{"formula": "V5CN4", "sg": "R3m", "xc": "r²SCAN", "remark": "the magnetic order is undecided", "maximum atomic magnetic moment μ_max [μB]": 0.59, "net magnetization [T]": 0.12, "absolute value of the spin polarization at E_F [%]": 60, "magnetic energy difference ΔE = E_other − E_FM (lowest-energy other order) [meV per magnetic atom]": 1}
{"formula": "hexagonal Y3Sc2Ge3", "sg": "P6_3/mcm, No. 193", "xc": "r²SCAN", "remark": "the magnetic order is undecided", "maximum atomic magnetic moment μ_max [μB]": 0.15, "net magnetization [T]": 0.04, "absolute value of the spin polarization at E_F [%]": 19, "magnetic energy difference ΔE = E_other − E_FM (lowest-energy other order) [meV per magnetic atom]": 2.8}
{"formula": "tetragonal BaHoCo2O5", "sg": "P4/mmm, No. 123", "xc": "r²SCAN", "remark": "4f moments left out", "maximum atomic magnetic moment μ_max [μB]": 2.33, "net magnetization [T]": 0.00, "absolute value of the spin polarization at E_F [%]": 0.0, "magnetic energy difference ΔE = E_other − E_FM (lowest-energy other order) [meV per magnetic atom]": -93}
{"formula": "orthorhombic RaSrSb", "sg": "Pnma, No. 62", "xc": "r2SCAN+rVV10", "maximum atomic magnetic moment μ_max [μB]": 0.16, "net magnetization [T]": 0.09, "absolute value of the spin polarization at E_F [%]": 66, "magnetic energy difference ΔE = E_other − E_FM (lowest-energy other order) [meV per magnetic atom]": 63}